We ran r²SCAN on the (111) Mg2Cu surface (Fddd, No. 70) and found that its vacuum work function is 3.6 eV.
We ran r²SCAN on the (20-1) Ta5Co surface (C2/m, No. 12) and found that its specific surface energy is 2.6 J/m2.
When Cu7Zn4Ge (P-1, No. 2) is calculated with r²SCAN, the volume per atom is 12 Å³/atom.
When Sn7TaW8O32 (P1, No. 1) is calculated with r²SCAN, the volume per atom is 13 Å³/atom.
When the (01-18) Zr3TaC2N2 surface (R-3m, No. 166) (slab: large) is calculated with learned potential, on a structure that it relaxed and DFT didn't, the oxygen adsorption energy predicted by a machine-learning interatomic potential on a structure optimised by the potential rather than by DFT is -0.57 eV.
When NbSi (Cmcm, No. 63) (species: O2) is calculated with r²SCAN, the −ΔE_rxn for O2 uptake is 8.76 eV per molecule and the gravimetric O2 uptake in the first step is 10.6 %.
We ran r2SCAN+rVV10 on Rh2NbIn (Fm-3m, No. 225) and found that its formation energy is -0.4 eV per atom.
When ZrTa2C2 (R-3m) is calculated with r2SCAN+rVV10, the mass density is 11.81 g/cm3, the energy relative to the most stable decomposition products is -8 meV per atom, the cohesive energy E_c is 8.47 eV per atom and the Fermi-level density of states is 0.19 per eV per atom.
We ran r²SCAN on Zr10AlSb6 (P-31m) and found that its formation energy is -0.8 eV per atom.
When Ti2VO6 (P42/mnm, No. 136) is calculated with r2SCAN+U+rVV10, the mass density is 4.40 g/cm3 and the energy relative to the most stable decomposition products is 19 meV per atom.
We ran PBEsol on MgHfIr2 (Fm-3m, No. 225) and found that its magnetic moment is 0.0 μB/atom.
We ran HSE06+D3 on ScInTe3 (Cmc21, No. 36) and found that its volume per atom is 31 Å³/atom.
When Y3N2 (R-3m) is calculated with r2SCAN+rVV10, the shear modulus of elasticity is 50 GPa and the Young's modulus E is 128 GPa.
We ran r²SCAN on Sc3Sb2Te (I4/mmm) and found that its volume per atom is 25 Å³/atom.
When LiNi2Ru2CuSi2 (P-4m2, No. 115) is calculated with r²SCAN, the shear modulus of elasticity is 101 GPa and the Young's modulus E is 261 GPa.
We ran HSE06 on SrAgTeF (P4/nmm) and found that its computed band gap E_g is 2.3 eV.
We ran r²SCAN on the (101) SrRhPtSn2 surface (P4/nmm, No. 129) and found that its vacuum work function is 3.2 eV.
When the (01-12) Zr2Mn3Ni surface (R-3m, No. 166) is calculated with r²SCAN, the specific surface energy is 2.1 J/m2.
When La7Ag8GaO16 (Cm) is calculated with B3LYP, the total (electronic + ionic) dielectric constant is 13.
We ran PBEsol on the (30-31) surface of SrIn3 (P63/mmc) and found that its specific surface energy is 0.7 J/m2.
When BaAu2Sb2 (P21/m) is calculated with r2SCAN, harmonic, the lowest zone-center optical phonon frequency from r2SCAN (imaginary modes shown as negative) is 32 cm^-1, the ω_max(Γ) (r2SCAN, no LO-TO splitting) is 154 cm^-1, the lowest phonon frequency at cell-doubling wave vectors from r2SCAN (negative values denote imaginary modes) is 22 cm^-1, the frequency of the leading phonon instability in r²SCAN (negative, 0 if no mode is unstable) is 0 cm^-1, the maximum phonon frequency (r2SCAN) is 154 cm^-1 and the first moment of the normalized r2SCAN phonon density of states is 83 cm^-1.
When MgHg2Cd2Te5 (C2, No. 5) is calculated with r²SCAN, the bulk modulus K is 39 GPa.
When Ba4GaGe3 (Pmm2, No. 25) is calculated with r²SCAN, the formation energy is -0.7 eV per atom.
When Ga2AlN3 (Cmc21) is calculated with r²SCAN, the formation energy is -1.0 eV per atom.
When the (001) CuGa5Se8 surface (P-42m, No. 111) is calculated with r2SCAN+rVV10, the specific surface energy is 0.4 J/m2.
When ScMgMo (P4/nmm, No. 129) is calculated with LDA, the magnetic moment is 0.0 μB/atom.
When BaGdO3 (R-3c) is calculated with r²SCAN, the maximum local moment m_max is 6.64 μB, the μ_0M is 0.84 T, the magnitude of the spin polarisation P at the Fermi energy is 100 % and the E(lowest non-FM order) − E(FM) is 64 meV per magnetic atom.
When Ca3AlN3 (P21/c, No. 14) is calculated with r²SCAN, the volume per atom is 15 Å³/atom.
We ran r2SCAN+rVV10 on Cs8K8Pb15RuCl48 (P-1, No. 2) and found that its mass density is 4.07 g/cm3, its energy relative to the most stable decomposition products is 45 meV per atom and its cohesive energy E_c is 3.38 eV per atom.
We ran r²SCAN on K4SrU3O12 (Im-3m) and found that its shear modulus of elasticity is 49 GPa and its Young's modulus E is 126 GPa.
When LaBiO3 (R3c) is calculated with HSE06, the magnetic moment is 0.0 μB/atom.
When Nb3GeC (Cmcm) is calculated with r²SCAN, the shear modulus of elasticity is 110 GPa and the Young's modulus E is 284 GPa.